Computed values

| Compound | Case | Theory | Remark | Result |
|---|---|---|---|---|
| non-crystalline In₂O₃ | In atom (bonded to 6 O; 2.72 Å from the defect) at interstitial H (charge +1; as a hydroxyl; nearest metals In at 2.4 Å, In at 2.7 Å, In at 2.8 Å, In at 2.9 Å and In at 3.7 Å) | LAK on r²SCAN geometries | such values missed their lab check, which had only other elements; a learned potential made the glass | quadrupole coupling constant C_Q of ¹¹⁵In -150 MHz |
| amorphous multicomponent oxide with In, Ga and Zn cations in a mole ratio of 3:2:1 | In atom (bonded to 5 O at 2.06 to 2.21 Å), non-defective cell, melt-quench realization 6 | LAK on r²SCAN geometries | such values missed their lab check, which had only other elements; a learned potential made the glass | quadrupole coupling constant C_Q of ¹¹⁵In -222 MHz |
| indium gallium oxide (amorphous, 3 In per 1 Ga) | In atom (bonded to 6 O; 3.59 Å from the defect) at an O vacancy with one H 2.3 Å away (charge -1; as H on metal; the missing O was bonded to 4 In; the metals nearest to the vacant site are Ga at 1.6 Å, In at 2.2 Å, In at 2.3 Å, In at 2.6 Å and In at 3.7 Å) | HSE06 on r²SCAN geometries | such values missed their lab check, which had only other elements; a learned potential made the glass; it may ionize in a larger cell; metals trap two of the electrons, and in HSE06 such forms are almost never as stable as charge +1 | quadrupole coupling constant C_Q of ¹¹⁵In 284 MHz |
| amorphous In-Ga oxide (In:Ga = 1:1) | In atom (bonded to 5 O at 2.02 to 2.21 Å), defect-free, quenched sample 7 | LAK on r²SCAN geometries | such values missed their lab check, which had only other elements; a learned potential made the glass; the sign means little, as η is near 1 | quadrupole coupling constant C_Q of ¹¹⁵In 360 MHz |
| amorphous multicomponent oxide with In, Ga and Zn cations in a mole ratio of 2:1:3 | In atom (bonded to 5 O; 3.60 Å from the defect) at an O vacancy holding one H (charge +1; as H on metal; the missing O was bonded to 1 Ga and 2 Zn; nearest metals Ga at 1.8 Å, Zn at 1.9 Å, Zn at 2.1 Å, Zn at 2.9 Å and Ga at 3.3 Å) | LAK on r²SCAN geometries | such values missed their lab check, which had only other elements; a learned potential made the glass | quadrupole coupling constant C_Q of ¹¹⁵In -222 MHz |
| amorphous In-Ga-Zn oxide (In:Ga:Zn = 1:4:1) | In atom (bonded to 6 O; 3.24 Å from the defect) at interstitial H (charge -1; as H on metal; nearest metals Ga at 1.5 Å, Ga at 2.6 Å, Ga at 2.6 Å, In at 2.9 Å and Zn at 3.2 Å) | r²SCAN | such values missed their lab check, which had only other elements; a learned potential made the glass; usually not the lowest form at this charge; includes a lasting rearrangement of the glass | quadrupole coupling constant C_Q of ¹¹⁵In 180 MHz; η_Q 0.55 |
| indium gallium oxide (amorphous, 2 In per 1 Ga) | In atom (neighbours O at 2.06, 2.11, 2.17, 2.18, 2.36 and 2.39 Å; nearest metal Ga at 3.16 Å; 2.43 Å from the defect) at interstitial H (charge +1; as a hydroxyl; nearest metals In at 2.4 Å, In at 2.4 Å, In at 3.0 Å, Ga at 3.1 Å and Ga at 3.1 Å) | r²SCAN | such values missed their lab check, which had only other elements; a learned potential made the glass; the sign means little, as η is near 1 | quadrupole coupling constant C_Q of ¹¹⁵In 292 MHz; η_Q 1 |
| amorphous In-Ga-Zn oxide (In:Ga:Zn = 5:1:6) | In atom (bonded to 5 O at 2.04 to 2.25 Å), defect-free, quenched sample 5 | r²SCAN with semicore states | such values missed their lab check, which had only other elements; a learned potential made the glass | quadrupole coupling constant C_Q of ¹¹⁵In -136 MHz |
| amorphous multicomponent oxide with In, Ga and Zn cations in a mole ratio of 5:1:3 | In atom (bonded to 5 O; 2.72 Å from the defect) at interstitial H (charge +1; as a hydroxyl; nearest metals Zn at 2.4 Å, Zn at 2.5 Å, Zn at 2.5 Å, In at 2.6 Å and In at 2.7 Å) | r²SCAN | such values missed their lab check, which had only other elements; a learned potential made the glass; the structure isn't a minimum in HSE06; includes a lasting rearrangement of the glass | quadrupole coupling constant C_Q of ¹¹⁵In -211 MHz; η_Q 0.70 |
| amorphous In-Ga oxide (In:Ga = 1:2) | In atom (bonded to 6 O at 2.03 to 2.52 Å), defect-free, quenched sample 7 | LAK on r²SCAN geometries | such values missed their lab check, which had only other elements; a learned potential made the glass | quadrupole coupling constant C_Q of ¹¹⁵In -298 MHz |
| indium zinc oxide (amorphous, 5 In per 1 Zn) | In atom (bonded to 6 O; 2.97 Å from the defect) at an O vacancy (charge +2; the missing O was bonded to 4 In; nearest metals In at 2.0 Å, In at 2.5 Å, In at 2.9 Å, In at 3.0 Å and Zn at 3.2 Å) | r²SCAN | such values missed their lab check, which had only other elements; a learned potential made the glass; includes a lasting rearrangement of the glass | quadrupole coupling constant C_Q of ¹¹⁵In -283 MHz; η_Q 0.28 |
| indium zinc oxide (amorphous, 2 In per 1 Zn) | In atom (bonded to 5 O; 3.49 Å from the defect) at interstitial H (charge -1; as a hydroxyl; nearest metals Zn at 2.5 Å, Zn at 2.6 Å, Zn at 2.6 Å, In at 2.7 Å and In at 2.8 Å) | r²SCAN | such values missed their lab check, which had only other elements; a learned potential made the glass; it may ionize in a larger cell; metals trap two of the electrons, and in HSE06 such forms are almost never as stable as charge +1 | quadrupole coupling constant C_Q of ¹¹⁵In -198 MHz; η_Q 0.65 |
| amorphous multicomponent oxide with In, Ga and Zn cations in a mole ratio of 2:3:1 | In atom (bonded to 5 O at 2.08 to 2.16 Å), non-defective cell, melt-quench realization 8 | r²SCAN with semicore states | such values missed their lab check, which had only other elements; a learned potential made the glass | quadrupole coupling constant C_Q of ¹¹⁵In 325 MHz |
| indium zinc oxide (amorphous, 1 In per 1 Zn) | In atom (bonded to 5 O; to 6 O without the defect; 2.46 Å from the defect) at an O vacancy (charge 0; the missing O was bonded to 4 In; nearest metals In at 1.4 Å, In at 2.0 Å, In at 2.4 Å, In at 2.5 Å and Zn at 3.3 Å) | LAK on r²SCAN geometries | such values missed their lab check, which had only other elements; a learned potential made the glass | quadrupole coupling constant C_Q of ¹¹⁵In 284 MHz |
| amorphous multicomponent oxide with In, Ga and Zn cations in a mole ratio of 4:1:1 | In atom (with a share of the trapped electrons; neighbours O at 2.11, 2.16, 2.36, 2.38 and 2.50 Å; nearest metal In at 2.90 Å; 2.1 Å from the defect) at an O vacancy (charge 0; the missing O was bonded to 3 In; nearest metals In at 1.7 Å, In at 2.1 Å, In at 2.5 Å, In at 3.1 Å and In at 3.1 Å) | r²SCAN | such values missed their lab check, which had only other elements; a learned potential made the glass; it may ionize in a larger cell | quadrupole coupling constant C_Q of ¹¹⁵In 228 MHz; η_Q 0.62 |
| amorphous In-Zn oxide (In:Zn = 1:5) | In atom (bonded to 5 O; 3.09 Å from the defect) at an O vacancy with one H 2.2 Å away (charge -1; as H on metal; the missing O was bonded to 4 Zn; the metals nearest to the vacant site are Zn at 1.6 Å, Zn at 1.6 Å, Zn at 1.9 Å, Zn at 2.3 Å and Zn at 3.4 Å) | HSE06 on r²SCAN geometries | such values missed their lab check, which had only other elements; a learned potential made the glass; it may ionize in a larger cell; metals trap two of the electrons, and in HSE06 such forms are almost never as stable as charge +1; the sign means little, as η is near 1 | quadrupole coupling constant C_Q of ¹¹⁵In -127 MHz |
| amorphous InGaZnO4 of low density (5.53 g/cm³) | In atom (bonded to 5 O; 2.97 Å from the defect) at interstitial H (charge +1; as a hydroxyl; nearest metals Ga at 2.3 Å, Zn at 2.3 Å, Zn at 2.7 Å, Ga at 2.8 Å and In at 3.0 Å) | HSE06 on r²SCAN geometries | such values missed their lab check, which had only other elements; a learned potential made the glass | quadrupole coupling constant C_Q of ¹¹⁵In -55 MHz |
| amorphous In-Ga-Zn oxide (In:Ga:Zn = 3:1:1) | In atom (bonded to 6 O at 2.11 to 2.30 Å), defect-free, quenched sample 7 | LAK on r²SCAN geometries | such values missed their lab check, which had only other elements; a learned potential made the glass | quadrupole coupling constant C_Q of ¹¹⁵In 184 MHz |
| amorphous In-Ga oxide (In:Ga = 1:5) | In atom (bonded to 5 O; 2.48 Å from the defect) at interstitial H (charge -1; as H on metal; nearest metals Ga at 1.5 Å, In at 2.5 Å, Ga at 2.8 Å, Ga at 2.9 Å and Ga at 3.2 Å) | HSE06 on r²SCAN geometries | such values missed their lab check, which had only other elements; a learned potential made the glass; usually not the lowest form at this charge | quadrupole coupling constant C_Q of ¹¹⁵In 131 MHz |
| amorphous In-Ga-Zn oxide (In:Ga:Zn = 10:1:1) | In atom (neighbours O at 2.07, 2.09, 2.13, 2.16 and 2.17 Å; nearest metal Zn at 3.21 Å; 2.67 Å from the defect) at interstitial H (charge +1; as a hydroxyl; nearest metals In at 2.7 Å, In at 2.7 Å, In at 2.9 Å, Zn at 3.1 Å and In at 3.1 Å) | r²SCAN | such values missed their lab check, which had only other elements; a learned potential made the glass; the sign means little, as η is near 1 | quadrupole coupling constant C_Q of ¹¹⁵In -59 MHz; η_Q 0.90 |
| amorphous multicomponent oxide with In, Ga and Zn cations in a mole ratio of 1:1:4 | In atom (bonded to 5 O at 2.07 to 2.19 Å), non-defective cell, melt-quench realization 5 | LAK on r²SCAN geometries | such values missed their lab check, which had only other elements; a learned potential made the glass | quadrupole coupling constant C_Q of ¹¹⁵In 94 MHz |
| amorphous In-Ga-Zn oxide (In:Ga:Zn = 2:1:1) | In atom (with a share of the trapped electrons; neighbours O at 2.13, 2.15 and 2.16 Å; nearest metal Ga at 2.64 Å; 1.73 Å from the defect) at an O vacancy with one H 2.3 Å away (charge -1; as H on metal; the missing O was bonded to 1 In and 2 Ga; the metals nearest to the vacant site are Ga at 1.7 Å, In at 1.7 Å, Ga at 2.2 Å, Zn at 3.2 Å and In at 3.2 Å) | r²SCAN | such values missed their lab check, which had only other elements; a learned potential made the glass; it may ionize in a larger cell; metals trap two of the electrons, and in HSE06 such forms are almost never as stable as charge +1 | quadrupole coupling constant C_Q of ¹¹⁵In 287 MHz; η_Q 0.77 |
| amorphous multicomponent oxide with In, Ga and Zn cations in a mole ratio of 2:1:2 | In atom (bonded to 6 O at 2.10 to 2.33 Å), non-defective cell, melt-quench realization 7 | r²SCAN with semicore states | such values missed their lab check, which had only other elements; a learned potential made the glass | quadrupole coupling constant C_Q of ¹¹⁵In -225 MHz |